Computed values

amorphous In-Ga-Zn oxide (In:Ga:Zn = 3:1:1), O atom (of a hydroxyl; neighbours Zn at 2.01 Å (which has 4 O), In at 2.12 Å (4 O), Zn at 2.18 Å (5 O); H at 1.013 Å; 1.01 Å from the defect) at interstitial H (charge -1; as a hydroxyl; nearest metals In at 2.3 Å, Zn at 2.3 Å, Zn at 2.6 Å, In at 2.7 Å and In at 2.8 Å); HSE06 ΔSCF on r2SCAN geometries (remark: a learned potential made the glass; it may ionize in a larger cell; metals trap two of the electrons, and in HSE06 such forms are almost never as stable as charge +1; without the cell's charged background, about 0.2 eV higher per unit of positive charge); O 1s XPS binding energy shift vs. the mean over O atoms in the defect-free film 1.51 eV
non-crystalline Ga-Zn oxide of metal composition Ga:Zn = 1:2, O atom (bonded to 2 Ga and 1 Zn; 2.76 Å from the defect) at an O vacancy (charge +2; the missing O was bonded to 1 Ga and 3 Zn; nearest metals Ga at 1.8 Å, Zn at 2.2 Å, Zn at 2.3 Å, Zn at 2.3 Å and Zn at 3.1 Å); HSE06 on r2SCAN geometries (remark: such values missed their lab check; a learned potential made the glass); ¹⁷O C_Q 5.17 MHz
free-standing slab model of the anatase (I41/amd) TiO2 (101) surface containing 6 cation layers, 2×1 cell, bare, 2 La on Ti sites and 1 O vacancy per 39 Å² cell, dopants in the middle layers; PBEsol on r2SCAN+rVV10 geometries (remark: not checked against measurements); solution energy (taking up hexagonal La2O3 and giving off rutile TiO2) 0.538 eV per La; absolute value of the change in the vacuum potential jump on dopant incorporation 0.49 eV
pristine Rh(111) slab, band of the symmetric Rh-O stretch of O bonded to three Rh (one mode per cell) at the reacting site after the step OMe* → O* + CH3* (earlier: OMe is adsorbed alone), A_cell = 1.0 nm²; rev-vdW-DF2 (remark: not checked against measurements; the product may have lower forms); IIR per cell (E ⊥ surface) 4.3 km/mol
MoC (P-6m2), vacancy-mediated hafnium diffusion, substitutional on the Mo site, paired with V_Mo; r2SCAN meta-GGA; Bader charge of Hf in the lowest-energy configuration 1.93 e; magnetic moment of the hafnium atom in the minimum-energy configuration 0 μ_B; defect-induced volume change upon relaxation, lowest-energy state 2.4 Å³; shortest Hf–C interatomic distance in the most stable configuration 2.23 Å; shortest Hf–Mo interatomic distance in the most stable configuration 2.83 Å
otherwise H-covered diamond(110), reaction SiH2(g) → SiH2* (addition to dangling bonds; one Si atom bonds to the bare site) at a bare C atom, a neighbouring C bears H, 1.07 nm² cell; r2SCAN+rVV10 (remark: this method missed its lab check on barriers; no saddle was found); Ea from the start of the path 0.00 eV
the reaction SiI3CH3* → CH3* + SiI3* on Si-terminated HfSi(210) (axes b < c < a); rev-vdW-DF2 (remark: not checked against measurements; an adsorbate has partly split); reaction energy with each species adsorbed separately 0.14 eV
Si (Fd-3m), interstitial Ga at the Lomer edge dislocation, Burgers vector 1/2⟨110⟩, line along ⟨110⟩, glide plane (001), core structure: 5/7 ring, one defect per 15.4 Å of line; r2SCAN meta-GGA (remark: not checked against measurements; the crystal between the cell's cores is strongly sheared); core-site defect level (+1/-1) above bulk Ev 0.45 eV
wurtzite GaN, beryllium-for-gallium substitution neighboring a magnesium-for-gallium substitution, q = -1, S = 1/2, approximately C1 symmetry; r2SCAN on HSE06 geometries; sum of Be atomic spin populations 0.00 electrons; sum of Ga atomic spin populations -0.02 electrons; sum of Mg atomic spin populations 0.03 electrons; sum of N atomic spin populations 1.00 electrons
Ga on Hf's site near the interface of amorphous HfO2 on amorphous InGaZnO4, 1.7 Å into the amorphous HfO2 from interface 2, at a site bonded to 6 O; HISS (remark: one site in one model; shallow levels aren't counted); stable charge state at the a-InGaZnO4 VBM 1 e; thermodynamically stable charge state for EF at the a-InGaZnO4 CBM -1 e
V_O near the interface of orthorhombic Hf0.5Zr0.5O2 with its (100) face on amorphous Al2O3, 2.9 Å into the amorphous Al2O3 from interface 2, at a site bonded to 3 Al, Fermi level at the VBM of orthorhombic Hf0.5Zr0.5O2, against O2 molecules; HISS (remark: one site in one model; a lower structure may be missing; not checked against measurements); ΔEf, charge state +2 -4.82 eV
amorphous In2O3, In atom (bonded to 5 O; 3.18 Å from the defect) at interstitial H (charge +1; as a hydroxyl; nearest metals In at 2.6 Å, In at 2.7 Å, In at 2.8 Å, In at 2.9 Å and In at 2.9 Å); r2SCAN meta-GGA (remark: such values missed their lab check, which had only other elements; a learned potential made the glass); ¹¹⁵In nuclear quadrupole coupling constant (C_Q) -313 MHz; EFG asymmetry parameter η 0.52
AlH(CH3)F adsorbed on Al/Ru-terminated RuAl(110); RPBE//rev-vdW-DF2 (remark: the same calculation in rev-vdW-DF2 missed its lab check on binding energies; some starts fell apart, so it may be short-lived); free energy of adsorption with harmonic vibrational contributions at 200 °C and 10 Pa -0.76 eV; free energy of adsorption with harmonic vibrational contributions at 300 °C and 10 Pa -0.49 eV; free energy of adsorption with harmonic vibrational contributions at 400 °C and 10 Pa -0.23 eV
gaseous SeH(NiPr2), name: (diisopropylamido)hydridoselenium; G0W0@ωB97X-D3(BJ)//ωB97X-D3(BJ); IE of occupied level 1, numbered from the top with degenerate levels merged 8.5 eV; IE of occupied level 2, numbered from the top with degenerate levels merged 8.8 eV; IE of occupied level 3, numbered from the top with degenerate levels merged 11.4 eV; IE of occupied level 4, numbered from the top with degenerate levels merged 11.7 eV; IE of occupied level 5, numbered from the top with degenerate levels merged 12.1 eV; IE of occupied level 6, numbered from the top with degenerate levels merged 12.5 eV
Al(acac)I2 adsorbed on Ni2Al3(10-11) with Al termination, acac: acetylacetonate; r2SCAN+rVV10//rev-vdW-DF2 (remark: the same calculation in rev-vdW-DF2 missed its lab check; some starts fell apart, so it may be short-lived); ΔE_ads (negative for stable adsorption) -3.10 eV; formation energy (reference states: Al(s), CH4(g), H2O(g), HI(g), H2(g)) -1.23 eV
GaSb-I, gallium on the antimony site, ground-state structure at each charge state q; r2SCAN meta-GGA (remark: not checked against measurements); relaxation volume in charge state -2 with the Fermi level at the valence band maximum -9.4 Å³; V_rel (q = -2, EF = CBM) -54.6 Å³; slope of defect formation energy vs. (001) biaxial tensile strain, charge state -2, Fermi level at VBM 36 meV/%; strain derivative of the defect formation energy under uniaxial tension along [110], charge state -2, Fermi level at the VBM 18 meV/%
GeTe (R3m), polar rhombohedral structure, in tension along [2-1-10], other stresses relaxed; r2SCAN meta-GGA (remark: past the first instability in r2SCAN); E_strain at tensile strain ε = 5% 14.1 meV atom⁻¹; E_strain at tensile strain ε = 7.5% 30.8 meV atom⁻¹; E_strain at tensile strain ε = 10% 52.8 meV atom⁻¹; E_strain at tensile strain ε = 12.5% 79.2 meV atom⁻¹; E_strain at tensile strain ε = 15% 108.5 meV atom⁻¹; E_strain at tensile strain ε = 17.5% 139.6 meV atom⁻¹
Ru(10-10) with 1.1×10¹⁴ Cl/cm² on its terrace, etch step *RuOCl + *Cl → RuOCl2(g) (the Ru is an adatom, and takes Cl from the terrace), A = 0.92 nm² per surface cell; RPBE//r2SCAN+rVV10 (remark: not checked against measurements; its electronic state is in doubt; r2SCAN+rVV10's magnetism here may be an artefact; the open-shell product is less sure); ΔEr for forming the separated products 5.25 eV; desorption energy of the volatile product 4.83 eV
one F atom replacing one O atom in amorphous Ga-Zn oxide (Ga:Zn atomic ratio 1:1), Fermi level at the conduction-band minimum, relative to ½F2 and ½O2; HSE06 hybrid DFT (remark: a learned potential made the glass; not checked against measurements; some of its traps are shallow in r2SCAN, and may ionise in a larger cell); formation energy standard deviation among defect sites, charge -1 0.36 eV
A-type La2O3, germanium-for-lanthanum substitution neighboring interstitial oxygen, q = -1, point group C1, approximately Cs; r2SCAN meta-GGA (remark: the structure may be metastable in r2SCAN; the structure changed as it relaxed); length of the defect's O-Ge bond 1.742 Å; net spin magnetic moment 0 μ_B
Au at the Σ5 (001) twist grain boundary in bcc Mo, one solute atom per 0.99 nm²; RPBE (remark: only its sign in r2SCAN was checked against measurements); Rice-Wang change in work of separation per solute atom, solute at its most stable site on either fracture surface (negative if embrittling) -1.44 eV
MoOI(ads) → MoI(ads) + O(ads) on tetragonal MoSi2(110) (Mo/Si termination); harmonic transition-state theory on optB88-vdW//rev-vdW-DF2 (remark: the same calculation in rev-vdW-DF2 missed its lab check on barriers; the saddle has no imaginary mode on a rigid slab); log10 of the forward rate constant in s⁻¹ at 200 °C 1.3; log10 of the forward rate constant in s⁻¹ at 300 °C 3.2; log10 of the forward rate constant in s⁻¹ at 400 °C 4.6; log10 of the site-normalized backward rate constant in s⁻¹ at unit coverages, 300 °C 9.7
zb-ZnO:Sn with Sn on 2.08% of cation sites and compensating cation vacancies on 2.08%, unstressed, disorder represented by a single Zn46SnO48 quasirandom cell; r2SCAN meta-GGA (remark: not checked against measurements); E − Ewz 27.4 meV per formula unit
P on O's site in free-standing monolayer BiOCl; HSE06 hybrid DFT (remark: such values missed their lab check); transition level ε(+1/-1) measured from the VBM 2.43 eV; transition level ε(+1/-1) measured down from the CBM 1.34 eV; (+1/-1) charge transition level relative to the vacuum level -5.75 eV
Cu(acac) adsorbed on Al/Cu-terminated θ-CuAl2(101), acac: acetylacetonate; r2SCAN+rVV10//rev-vdW-DF2 (remark: the same calculation in rev-vdW-DF2 missed its lab check; some starts fell apart, so it may be short-lived); formation energy ΔEf with respect to solid copper and gaseous CH4, H2O and H2 4.06 eV
MeOH adsorbed on hydroxylated monoclinic ZrO2(-111), with 2.3 terminal OH, 2.3 bridging OH and 2.3 H2O per nm², molecular adsorbate, areal density 0.75 nm⁻²; ωB97M-V//r2SCAN+rVV10 (remark: not checked against measurements); binding energy to the surface (negative if bound) -1.18 eV
non-crystalline Ga-Zn oxide of metal composition Ga:Zn = 5:1, Ga atom (with a share of the trapped electrons; neighbours O at 1.92, 1.95 and 2.04 Å; nearest metal Ga at 2.52 Å; 1.59 Å from the defect) at an O vacancy (charge 0; the missing O was bonded to 2 Ga and 1 Zn; nearest metals Ga at 1.2 Å, Ga at 1.6 Å, Zn at 2.5 Å, Ga at 3.1 Å and Ga at 3.3 Å); r2SCAN meta-GGA (remark: not checked against measurements; a learned potential made the glass; with the core hole its sign may differ); Ga 1s binding energy shift in the initial-state approximation, relative to the Ga mean in the pristine film 0.37 eV; initial-state ΔBE(Ga 1s) vs. the same atom without the defect -0.01 eV
pristine Al(111) slab, band of the Al-C stretch of C bonded to Al and O (one mode per cell) at the reacting site after the step Mo(CO)6 → Mo(CO)5* + CO*, A_cell = 1.1 nm²; r2SCAN+rVV10 (remark: not checked against measurements; the product may have lower forms); IIR per cell (E ⊥ surface) 0.2 km/mol
cubic Y2O3 (Ia-3), Mn migration by the interstitial mechanism, path: the lowest for long-range travel, charge +2; r2SCAN meta-GGA (remark: not checked against measurements); activation barrier for hopping 0.67 eV
fully strained Al0.25Ga0.75N epilayer on GaN(0001), N atom (bonded to 4 Ga at 1.98 to 2.13 Å and 1 Al at 2.21 Å; 4.9 Å from the defect's centre; 1.2 Å into the Al0.25Ga0.75N from the interface at the Ga face (0001) of GaN) at an N vacancy (charge +3; 6.1 Å into the Al0.25Ga0.75N from the interface at the Ga face (0001) of GaN) in a stack; PBEsol ΔSCF on HSE06 geometries (remark: atoms' shifts narrowly missed their lab check; one small model of the interface; the alloy is an ordered stand-in; includes this model's interface dipole); N 1s core-level shift relative to the mean binding energy inside defect-free GaN 1.13 eV; N 1s initial-state shift with respect to the average binding energy in the interior of the GaN without the defect 1.25 eV; final-state shift ΔE_fin(N 1s) relative to the defect-free GaN interior mean -0.12 eV
low-cristobalite SiO2(101) (single-silanol coverage: 4.9 nm⁻²), band of the O-H stretch of OH bonded to Si (one mode per cell) at the reacting site before the step O-SiMe3* + MgCp2 → O-Mg(C5H5)* + Si(C5H5)Me3 (earlier: SiMe3(NMe2) binds at O-H and loses NMe2 as HNMe2), A_cell = 1.6 nm²; rev-vdW-DF2 (remark: such values missed their lab check in r2SCAN+rVV10); harm. freq. 3653 cm⁻¹
amorphous oxide with a metal composition of In:Ga:Zn = 2:1:3, Ga atom (bonded to 4 O; to 5 O without the defect; 3.50 Å from the defect) at an O vacancy (charge +2; the missing O was bonded to 2 In and 1 Zn; nearest metals Zn at 2.4 Å, Zn at 2.6 Å, In at 2.7 Å, In at 3.0 Å and In at 3.1 Å); r2SCAN meta-GGA (remark: not checked against measurements; a learned potential made the glass; without the cell's charged background, about 0.2 eV higher per unit of positive charge; with the core hole its sign may differ); Ga 1s binding energy shift in the initial-state approximation, relative to the Ga mean in the pristine film 0.14 eV; initial-state ΔBE(Ga 1s) vs. the same atom without the defect 0.07 eV